Within rev-vdW-DF2, MoO2Br2 adsorbed on Si-terminated Mo3Si(110) precovered with 5.9 I per nm² (1.35 nm² cell) (remark: the layer rearranges into a higher form than its reference, and a lower one may exist) is found to have a sum of net atomic Bader charges over the adsorbate of -2.45 e, a ΔΦ (after minus before adsorption) of 0.60 eV and a top harmonic vibrational frequency of the adsorbed species of 654 cm^-1.
MoOCl4 adsorbed on CO-precovered Mo(110) with 5.3 CO per nm² (1.12 nm² cell) was studied in rev-vdW-DF2 (remark: a pose with a barely broken bond is lower; an adsorbed state may be short-lived; it may split as it lands), where its sum of net atomic Bader charges over the adsorbate equals -2.01 e, its ΔΦ (after minus before adsorption) equals 0.51 eV and its top harmonic vibrational frequency of the adsorbed species equals 470 cm^-1.
AlH3(N(CH3)3) adsorbed on Al/Co-terminated CoAl(110) precovered with 14.3 Al per nm² (0.91 nm² cell) was studied in rev-vdW-DF2, where its sum of net atomic Bader charges over the adsorbate equals -1.21 e, its ΔΦ (after minus before adsorption) equals -1.51 eV and its top harmonic vibrational frequency of the adsorbed species equals 3047 cm^-1.
atomic H adsorbed on Ru(0001) precovered with 12.6 Si per nm² (1.59 nm² cell) was studied in rev-vdW-DF2 (remark: an adsorbed state may be short-lived; the layer has a lower arrangement that the search missed; the search may have missed a lower arrangement of the layer), where its sum of net atomic Bader charges over the adsorbate equals -0.63 e, its ΔΦ (after minus before adsorption) equals -0.03 eV and its top harmonic vibrational frequency of the adsorbed species equals 2077 cm^-1.
ZrCl4 adsorbed on bare RuO2(110) (coverage 0.85 per nm², intact) was studied in r²SCAN+rVV10 (remark: partly dissociated, with a bond stretched by over 18%; the slab's magnetism is unchecked; the slab's magnetism is probably much exaggerated), where its adsorbate charge state from Bader charge analysis (net charge, electron gain negative) equals 0.18 e, its change in surface work function due to the adsorbate equals 1.20 eV and its absolute value of the Hirshfeld magnetic moment on the adsorbate equals 0.09 μB.
SiCl4 on silicon-terminated tetragonal MoSi2(112) with a pre-existing CO coverage of 8.1 per nm² (1.24 nm² cell) was studied in rev-vdW-DF2 (remark: the surface itself rearranges; the layer rearranges into a lower form than its reference; an adsorbed state may be short-lived; the layer has a lower arrangement that the search missed; may include a further rebuilding of the surface), where its sum of net atomic Bader charges over the adsorbate equals 0.02 e, its ΔΦ (after minus before adsorption) equals -0.09 eV and its top harmonic vibrational frequency of the adsorbed species equals 588 cm^-1.
RhCl(PF3)2 adsorbed on Rh(211) precovered with 7.3 CO per nm² (1.78 nm² cell) was studied in rev-vdW-DF2 (remark: it may split as it lands), where its sum of net atomic Bader charges over the adsorbate equals -0.16 e, its ΔΦ (after minus before adsorption) equals -0.13 eV and its top harmonic vibrational frequency of the adsorbed species equals 867 cm^-1.
H2 adsorbed on CsCl-type RuSi(110), Ru/Si termination, Cl precoverage 8.2 nm⁻² (0.97 nm² cell) was studied in rev-vdW-DF2 (remark: the layer rearranges into a higher form than its reference, and a lower one may exist; the layer has a lower arrangement that the search missed; the search may have missed a lower arrangement of the layer), where its sum of net atomic Bader charges over the adsorbate equals 0.06 e, its ΔΦ (after minus before adsorption) equals -0.08 eV and its top harmonic vibrational frequency of the adsorbed species equals 2886 cm^-1.
O3 on graphite(0001) (coverage 0.77 per nm², intact) was studied in r²SCAN+rVV10, where its adsorbate charge state from Bader charge analysis (net charge, electron gain negative) equals -0.27 e and its change in surface work function due to the adsorbate equals 0.95 eV.
Sn(NMe2)4 adsorbed on fluorinated bixbyite In2O3(111), with 3.4 bridging F per nm² (coverage 0.56 per nm², intact) was studied in r²SCAN+rVV10 (remark: a bond of the surface opens), where its adsorbate charge state from Bader charge analysis (net charge, electron gain negative) equals 0.29 e and its adsorption-induced change in vacuum level, ΔE_vac equals -0.82 eV.
a trimethylindium molecule adsorbed on the bare (100) surface of TiC (coverage 0.82 per nm², intact) was studied in r²SCAN+rVV10 (remark: at best metastable, as a reacted form is lower in r2SCAN+rVV10), where its adsorbate charge state from Bader charge analysis (net charge, electron gain negative) equals -0.16 e and its change in surface work function due to the adsorbate equals 0.09 eV.
atomic Ir adsorbed on Ir(100) was studied in rev-vdW-DF2, where its sum of net atomic Bader charges over the adsorbate equals -0.08 e, its ΔWF on adsorption, 1.19 nm² per adsorbate equals -0.30 eV and its top harmonic vibrational frequency of the adsorbed species equals 151 cm^-1.
MoCl5 on α-cristobalite SiO2(101) with 4.9 F/nm² (coverage 0.61 per nm², intact) was studied in r²SCAN+rVV10, where its adsorbate charge state from Bader charge analysis (net charge, electron gain negative) equals 0.03 e, its adsorption-induced change in vacuum level, ΔE_vac equals -0.32 eV and its absolute value of the Hirshfeld magnetic moment on the adsorbate equals 0.99 μB.
Al(CH3CH(CH2)CH3)3 adsorbed on Al/Ni-terminated NiAl(110) precovered with 1.2 iPr-dad per nm² (1.64 nm² cell, iPr-dad: 1,4-diisopropyl-1,4-diazabutadiene) was studied in rev-vdW-DF2, where its sum of net atomic Bader charges over the adsorbate equals -0.09 e, its ΔΦ (after minus before adsorption) equals 0.03 eV and its top harmonic vibrational frequency of the adsorbed species equals 3001 cm^-1.
SiHI2 adsorbed on Si-terminated C54-TiSi2(111) precovered with 1.7 C6H6 per nm² (1.82 nm² cell) was studied in rev-vdW-DF2, where its sum of net atomic Bader charges over the adsorbate equals -0.51 e, its ΔΦ (after minus before adsorption) equals 0.48 eV and its top harmonic vibrational frequency of the adsorbed species equals 2053 cm^-1.
SiH3SiHSiH3 adsorbed on the CH2CHCH2-precovered Si-terminated NiSi2(111) surface (5.2 CH2CHCH2/nm²) (1.15 nm² cell) was studied in rev-vdW-DF2 (remark: the surface itself rearranges; the layer has a lower arrangement that the search missed; the search may have missed a lower arrangement of the layer), where its sum of net atomic Bader charges over the adsorbate equals -0.08 e, its ΔΦ (after minus before adsorption) equals 0.29 eV and its top harmonic vibrational frequency of the adsorbed species equals 2196 cm^-1.
adsorbed H2 on Si-terminated CoSi2(111) carrying 9.9 pre-adsorbed Cl per nm² (1.12 nm² cell) was studied in rev-vdW-DF2 (remark: the surface itself rearranges; the layer rearranges into a lower form than its reference; may include a further rebuilding of the surface), where its sum of net atomic Bader charges over the adsorbate equals 0.00 e, its ΔΦ (after minus before adsorption) equals 0.00 eV and its top harmonic vibrational frequency of the adsorbed species equals 4292 cm^-1.
HCl(ads) on Si-terminated t-WSi2(112) (N precoverage = 7.2 nm⁻²) (1.24 nm² cell) was studied in rev-vdW-DF2 (remark: the surface itself rearranges; an adsorbed state may be short-lived), where its sum of net atomic Bader charges over the adsorbate equals 0.05 e, its ΔΦ (after minus before adsorption) equals -0.46 eV and its top harmonic vibrational frequency of the adsorbed species equals 2795 cm^-1.
NiCp(NO) adsorbed on Ni-terminated δ-Ni2Si(100) (axes b < a < c) precovered with 3.8 Cl per nm² (1.05 nm² cell) was studied in rev-vdW-DF2 (remark: the layer rearranges into a higher form than its reference, and a lower one may exist; an adsorbate's ring lies on the surface, and has nearly left its metal), where its sum of net atomic Bader charges over the adsorbate equals -0.38 e, its ΔΦ (after minus before adsorption) equals -0.79 eV and its top harmonic vibrational frequency of the adsorbed species equals 3118 cm^-1.
Within rev-vdW-DF2, SiH4 on CoSi(100), Co/Si-terminated, precovered with EtCp at 1.9 nm⁻² (1.56 nm² cell) (remark: it may split as it lands) is found to have a sum of net atomic Bader charges over the adsorbate of -0.11 e, a ΔΦ (after minus before adsorption) of 0.16 eV and a top harmonic vibrational frequency of the adsorbed species of 2098 cm^-1.
Within r²SCAN+rVV10, Hf(NEtMe)4 adsorbed on fluorinated bixbyite Y2O3(111), with 3.1 bridging F per nm² (coverage 0.52 per nm², intact) is found to have an adsorbate charge state from Bader charge analysis (net charge, electron gain negative) of -0.08 e and an adsorption-induced change in vacuum level, ΔE_vac of -0.12 eV.
Within rev-vdW-DF2, CH adsorbed on the N-precovered Al-terminated θ-CuAl2(001) surface (5.5 N atoms/nm²) (1.46 nm² cell) (remark: the surface itself rearranges) is found to have a sum of net atomic Bader charges over the adsorbate of -2.07 e, a ΔΦ (after minus before adsorption) of -0.62 eV and a top harmonic vibrational frequency of the adsorbed species of 2928 cm^-1.
Within rev-vdW-DF2, adsorbed AlH(CH3) on the Al-terminated ZrAl3(110) slab in the D0₂₃ structure is found to have a sum of net atomic Bader charges over the adsorbate of -0.56 e, a ΔWF on adsorption, 1.47 nm² per adsorbate of -0.01 eV and a top harmonic vibrational frequency of the adsorbed species of 3015 cm^-1.
Within rev-vdW-DF2, AlH2 adsorbed on the Al/Ru termination of RuAl(110) is found to have a sum of net atomic Bader charges over the adsorbate of 0.77 e, a ΔWF on adsorption, 1.01 nm² per adsorbate of 0.09 eV and a top harmonic vibrational frequency of the adsorbed species of 1868 cm^-1.